| Formula | Space group | Theory | Result | measured |
|---|---|---|---|---|
| Tl3Y2CrS6 | C2/m | r2SCAN meta-GGA | E(VB) − E(VB−1) in the spin channel of the valence-band maximum 0.85 eV | - |
| Pu2C3-type Lu2C3 | I-43d | r2SCAN meta-GGA | mean atomic volume 13 Å3/atom | - |
| Ta2TeSe2 | C2/m | r2SCAN+rVV10 | density of states at the Fermi level 0.39 per eV per atom | - |
| Ti2NbAuN | P4/mmm | r2SCAN meta-GGA | magnitude of the Nb quadrupole coupling constant 105 MHz; highest pure quadrupole resonance frequency of niobium 17.5 MHz; EFG tensor eigenvalue Vzz for N -0.23 ×10²¹ V/m²; quadrupole asymmetry parameter for nitrogen 0.00; magnitude of the N quadrupole coupling constant 0.113 MHz; highest pure quadrupole resonance frequency of nitrogen 0.085 MHz | - |
| YPdCu | C2/m | r2SCAN meta-GGA | bandwidth of hyperbolic dispersion 0.00 eV; avg. Im ε_inter for λ from 800 to 2500 nm 33 | - |
| BaMg4Ge2Si | P4/mmm | r2SCAN meta-GGA | mean atomic volume 23 Å3/atom | - |
| Nb12GaSn3 | Pmmm | r2SCAN meta-GGA | imaginary part of the interband dielectric function at 3 eV 22; imaginary part of the interband dielectric function at 5 eV 9.6 | - |
| ZnF2 | P42/nmc | r2SCAN meta-GGA | E_f -2.5 eV per atom | ZnF2 (P42/mnm): formation enthalpy -764.4 kJ/mol (298 K, fluorine bomb calorimetry) |
| LiGaSi2O6 | P21/c | r2SCAN meta-GGA | computed band gap Eg 5.4 eV | - |
| Sr2RhAu | P21/m | r2SCAN meta-GGA | plasma frequency 1.79 eV; root-mean-square Fermi velocity 3.41 ×10⁵ m/s; resistivity–mean free path product (ρλ) 60.2 ×10⁻¹⁶ Ω m²; ħω_p,min 1.39 eV; maximum plasma frequency 2.05 eV; resistivity × MFP along the best axis 42.0 ×10⁻¹⁶ Ω m² | - |
| Cu2WO5 | C2/m | r2SCAN meta-GGA | me* 9.80 mₑ | - |
| Pd3AuTe6 | R3 | r2SCAN+rVV10 | computed electronic band gap Eg with SOC included 0.00 eV | - |